Calculated properties

At the TASK on r2SCAN geometries level, Bi-substituted 3C-SiC (F-43m) at a doping level of 1.5×10²¹ atoms/cm³ (3.12% of C lattice positions) (periodic array of neutral dopants, at the undoped r2SCAN lattice, no spin-orbit coupling) (remark: the same calculation in HSE06 missed its lab check) shows a calculated band-gap change ΔEg for jellium electron doping of the pure host to the same carrier concentration of -0.045 eV, an electron optical mass in the jellium-doped pure host at equal carrier density of 0.346 m0 and an unscreened plasma frequency of the undoped host with the same number of electrons in a jellium background of 2.45 eV. At the PBE0-D3(BJ)//ωB97X-D3(BJ) level, the gas-phase ion-pair dissociation e⁻ + SnF₄(OH₂) → SnF₃(OH₂)⁺ + F⁻ + e⁻ (remark: not checked against measurements) shows a reaction threshold energy from thermochemistry at 0 K of 9.62 eV. According to r2SCAN, a complex of nitrogen on the oxygen site and nitrogen on the oxygen site in InGaZnO₄ (IGZO) [P2/m, no. 10] (Ga and Zn ordered in rows, charge +1, Ci but nearly C2h symmetry, local vibrational mode: the 3rd highest of 3 found about its light atoms) (remark: its lab check passed, but had no case like this; the defect has a further local mode, which wasn't calculated) has an ω_harm of 744 cm^-1 and a harmonic wavenumber ν̃ with both of the defect's nitrogen-14 atoms replaced by nitrogen-15 of 725 cm^-1. At the LAK with a full core hole on r2SCAN geometries level, an O atom (neighbours Ga at 1.93 Å (which has 4 O), Ga at 1.94 Å (4 O), Ga at 2.07 Å (5 O), Ga at 2.30 Å (5 O)) in a-Ga₂O₃ (defect-free, quenched sample 1, 1 eV broadening, energy scale calibrated to ZnO's measured peak) (remark: not checked against measurements; a learned potential made the glass) shows a cross section at the 1st of 2 maxima in the O K-edge NEXAFS spectrum of 1.42 Mb and a cross section at the 2nd of 2 maxima in the O K-edge NEXAFS of 0.92 Mb. At the HSE06 on r2SCAN geometries level, Zr substituting for B at the (111) coherent twin boundary in BN (boron nitride) [F4̄3m, no. 216] (a rotation twin, charge +1) (remark: not checked against measurements) shows a dopant segregation energy at the site closest to the fault plane, taken from the side of the polar fault with the lower dopant energy, negative values meaning segregation is favored of -0.116 eV and a minimum segregation energy over sites near the planar fault, for the side of the polar fault on which the defect has the lower energy, negative if bound to the fault of -0.599 eV. At the harmonic transition-state theory on r2SCAN+rVV10//rev-vdW-DF2 level, the reaction Co(CH3CH(CH2)NC(CH3)NCH(CH3)CH3)(iPr-amd)* → Co(iPr-amd)* + CH3CH(CH2)NC(CH3)NCH(CH3)CH3* on Al/Co-terminated CoAl(110) (iPr-amd: N,N'-diisopropylacetamidinate) (remark: the same calculation in rev-vdW-DF2 missed its lab check on barriers; the energy of spin polarization is rev-vdW-DF2's; the program warned about an electronic state; the slab's lower magnetic state isn't used) shows a log10 of the forward rate constant in s⁻¹ at 200 °C of 4.9, a log10 of the forward rate constant in s⁻¹ at 300 °C of 6.2, a log10 of the forward rate constant in s⁻¹ at 400 °C of 7.1 and a log10 of the backward rate constant in site⁻¹ s⁻¹ at 300 °C and unit coverages of -5.0. According to scalar-relativistic r2SCAN, an isolated system of one neutral boron atom and one neutral lanthanum atom (lowest electronic state found, the interaction energy over the bare nuclei's repulsion) (remark: not checked against measurements; r2SCAN's free La atom has a configuration that isn't the lowest in CCSD(T)) has a V(r)/[Z₁Z₂e²/(4πε₀r)] at a separation of 0.8 Å of 0.0258, a V(r)/[Z₁Z₂e²/(4πε₀r)] at a separation of 0.9 Å of 0.0187, a V(r)/[Z₁Z₂e²/(4πε₀r)] at a separation of 1 Å of 0.0132, a V(r)/[Z₁Z₂e²/(4πε₀r)] at a separation of 1.1 Å of 0.00899, a V(r)/[Z₁Z₂e²/(4πε₀r)] at a separation of 1.2 Å of 0.00589 and a V(r)/[Z₁Z₂e²/(4πε₀r)] at a separation of 1.3 Å of 0.00370. At the RPBE-D3//r2SCAN+rVV10 level, MoF₆ adsorbate on a clean TiO₂(101) substrate (anatase phase) (coverage 0.86 per nm², reacted: split into MoF5 (on O and Ti) and F (on Ti), 1 Mo-F bond opened) (remark: not checked against measurements; other products may be lower) shows an adsorption energy with surface reaction, referenced to the gas-phase molecule (exothermic negative) of -1.79 eV. At the rev-vdW-DF2 level, CHCHCHCHC* → CHCHCHC* + CH* on Ru(0001) (remark: not checked against measurements) shows a reaction energy E_rxn, non-interacting separate adsorbates of -0.15 eV. At the HSE06 level, an oxygen divacancy in ferroelectric orthorhombic hafnia (charge -1, spin 1/2, on the O site with 4 Hf at a mean 2.18 Å and the O site with 4 Hf at a mean 2.18 Å, about C1 symmetry, nucleus: Hf with 5 O at 2.04 to 2.26 Å, 3.26 Å from the atom with the most spin) (remark: hardly checked against measurements for such a metal; this charge is never the stable one; the electron may be partly the host's own; the orbital term is left out, and may be large; the isotropic part lacks core polarization) shows a Hf-177 isotropic HFCC of 81.7 MHz and a ¹⁷⁷Hf dipolar HFC A_dip (A∥ = A_iso + 2A_dip) of 6.12 MHz. According to r2SCAN, an ordered alloy with Sn on 1 of 8 Si sites in Si [Fd-3m] (neutral Si7Sn cell of symmetry P-43m, in tension along [111], other stresses relaxed) has a transverse strain ε_[11̄0] under an applied tensile strain of 15% of -1.7 %, a transverse strain ε_[11̄0] under an applied tensile strain of 17.5% of -1.8 %, a transverse strain ε_[11̄0] under an applied tensile strain of 20% of -1.9 % and a transverse strain ε_[11̄0] under an applied tensile strain of 22.5% of -2.1 %. According to r2SCAN on r2SCAN+rVV10 geometries, an N atom (in AlCl2H5HfN3; bonded to H, Al and Hf; donating an H bond to N) of the adsorbed product of the step Hf-N-H* + AlCl3 → Hf-N-AlCl2* + HCl (earlier: HfCl4 binds at N-H and loses Cl as HCl, then NH3 replaces the grafted group's Cl with NH2, releasing HCl (three times)) on (0001) surface of β-Si₃N₄ with NH₂ and NH coverages of 6.0 and 6.0 nm⁻² (coverage 0.67 per nm²) (remark: the product may have lower forms) has an initial-state Bader charge of N (no core hole) of -1.76 e, a final-state Bader charge of N, including the core-hole charge of -1.45 e and a number of electrons gained by the adsorbate on core-hole formation from Bader analysis, which overestimates the charge transfer of 0.22. At the ωB97X-D3(BJ) level, the gas-phase oxidative addition IrCp(CO) + SiH4 → IrH(SiH3)Cp(CO) shows a Hirshfeld atomic charge q(Ir) in the product of 0.06 e. At the r2SCAN level, WC (tungsten carbide) [P6̄m2, no. 187] (WC-type structure) shows a Bader charge of W (on the site beside 6 C) of 1.45 e and a Bader charge of C (on the site beside 6 W) of -1.45 e. According to DD-PBE0, a peroxide center from intrinsic hole trapping (q = +2) in amorphous indium-gallium-zinc oxide with a metal atom ratio of 5:1:6 (on atoms within a few Å of an O site at the top of the valence band, originally bonded to Ga at 1.90 Å, Zn at 1.95 Å, Zn at 2.07 Å, In at 2.33 Å) (remark: a learned potential made the glass; not checked against measurements, and a related check on crystals missed; one site in one model) has an E_CBM - E(2+/0) of 1.71 eV and an E(2+/0) - E_VBM of 1.17 eV. According to PBEsol, an oxygen vacancy in a stack of (001)-oriented monoclinic HfO₂ between two TaN(001) electrodes (2.0 Å from the electrode's outer plane at interface 1, at a site bonded to 2 Hf + 1 Ta, 7.5×10¹³ per cm²) (remark: one site in one model; the defect moves or rebonds away from this site) has an electron transfer to the electrode from the defect (QTAIM/Bader), number of electrons of 1.20. According to LAK with a full core hole on r2SCAN geometries, an O atom (of a hydroxyl; neighbours Zn at 2.25 Å (which has 5 O), In at 2.33 Å (6 O), In at 2.48 Å (5 O); H at 0.969 Å; 0.97 Å from the defect) at interstitial H (charge +1; as a hydroxyl; nearest metals Zn at 2.6 Å, In at 2.8 Å, Zn at 2.8 Å, In at 2.9 Å and Ga at 3.0 Å) in a-InGaZnO (In:Ga:Zn = 5:1:3) (1 eV broadening, energy scale calibrated to ZnO's measured peak) (remark: such values missed their lab check; a learned potential made the glass; includes a lasting rearrangement of the glass) has an oxygen K-edge photoabsorption onset (defined by σ reaching 0.25 Mb) of 532.74 eV, an E_centroid (O K-edge XAS, 528–548 eV) of 538.91 eV, an O K-edge XAS peak position (1st of 3 peaks) of 534.7 eV, an absorption peak position E_peak at the O K edge (peak 2 of 3) of 538.3 eV and an energy of the 3rd of 3 peaks in the O K-edge XAS spectrum of 544.4 eV. According to r2SCAN, polar orthorhombic (Pca21) ZrO2 with Gd on 12.5% of the cation sites and compensating vacancies on 3.12% of the O sites ((111) film at 0% biaxial strain, one quasi-random Zr28Gd4O62 cell, single domain, axis 1 the long one and 3 along the polarization as counted from fluorite) (remark: not checked against measurements; a more distorted form of the stress-free polar phase is lower) has a piezoelectric coefficient e31 of -0.56 C m⁻², a piezoelectric coefficient e32 of -1.08 C m⁻², a piezoelectric coefficient e15 of -0.01 C m⁻² and a piezoelectric coefficient e24 of 0.82 C m⁻². According to r2SCAN, an ordered alloy with Y substituting for 1 of 8 Al atoms in AlN (aluminum nitride) [P6₃mc, no. 186] (wurtzite structure, neutral Al7YN8 cell of symmetry P3m1, in shear on (10-10) along [-12-10], other stresses relaxed) has a shear force per unit deformed area at 1.4% shear strain of 1.30 GPa, a shear force per unit deformed area at 3.5% shear strain of 3.22 GPa, a shear force per unit deformed area at 7% shear strain of 6.11 GPa, a shear force per unit deformed area at 10.5% shear strain of 8.53 GPa, a shear force per unit deformed area at 14% shear strain of 10.4 GPa and a shear force per unit deformed area at 17.5% shear strain of 11.9 GPa. At the r2SCAN level, helium at an interstitial site in C54-titanium disilicide (in the lowest form on its migration path) (remark: a rival form or path lies close; not checked against measurements) shows a lowest principal value of the force dipole tensor (positive when it dilates the crystal) of 8.0 eV, an intermediate eigenvalue of the elastic dipole tensor (positive for lattice expansion) of 10.4 eV and a maximum eigenvalue of the elastic dipole tensor Pij (positive = expansive) of 13.0 eV. According to HISS, oxygen-vacancy–nitrogen complex near the interface of an amorphous Al₂O₃ film on amorphous InGaZnO₄ (0.6 Å into the amorphous Al2O3 from interface 1) (remark: one site in one model; a lower structure may be missing; not checked against measurements) has an energy released on binding a free N atom, with the Fermi level at the conduction-band minimum of amorphous InGaZnO₄ of 4.75 eV. According to r2SCAN+rVV10, a freestanding ZrO₂ membrane with (111) faces and 8 cation layers, derived from the monoclinic P21/c polymorph (in-plane lattice relaxed, with areas as cut, bare) (remark: not checked against measurements) has an average bond distance in metal layer 1 counting inward from the surface (mean of top and bottom) of 2.112 angstrom, an average bond distance in metal layer 2 counting inward from the surface (mean of top and bottom) of 2.134 angstrom, an average bond distance in metal layer 3 counting inward from the surface (mean of top and bottom) of 2.135 angstrom and an average bond distance in metal layer 4 counting inward from the surface (mean of top and bottom) of 2.136 angstrom. According to HSE06 ΔSCF, an O atom (bonded to 2 Si at 1.62 to 1.63 Å with an angle of 147°; 3.2 Å from the defect's centre; 3.8 Å into the amorphous SiO2 from the interface at the Si face (0001) of 4H-SiC) at a Si dangling bond (backed by three O) (charge 0; spin moment 1 μB; 4.6 Å into the amorphous SiO2 from the interface at the Si face (0001) of 4H-SiC) in a stack of SiO₂/4H-SiC (polar faces) (remark: atoms' shifts narrowly missed their lab check; one small model of the interface; the mean of any spin-split line) has an O 1s BE shift vs. the same atom without the defect of -0.01 eV. At the TASK level, oxygen-vacancy–hydrogen complex near the interface of an amorphous Al₂O₃ film on amorphous InGa₃Zn₂O₈ (4.9 Å into the amorphous InGa3Zn2O8 from interface 1) (remark: one site in one model; a metastable level in HSE06; the glass itself may hold the carrier; the passivant doesn't stay bonded at the defect; includes a wider rearrangement of the stack; its depth differs with its charge; the same calculation in HSE06 missed its lab check) shows an ε(+3/+2) − E_VBM, a-InGa₃Zn₂O₈ of 2.71 eV.